Simulation summary

- reaction Ru(acac)2(CO)2* → Ru(acac)(CO)2* + acac* on Ru(0001), acac: acetylacetonate: rev-vdW-DF2 (remark: DFT didn't follow the whole path) Ru-O distance in the transition state (breaking bond) 2.09 Å, magnitude of the transition state's imaginary frequency (rigid slab) 131 cm-1, net Bader charge on the adsorbate in the transition state -1.02 e, zero-point correction to the forward barrier 0.00 eV